Computed values

BEEF-vdW run on Pd2Co(001) surface (space group Immm, no. 71), 12.1 Å thick film finished: E_surf = 1.60 J m-2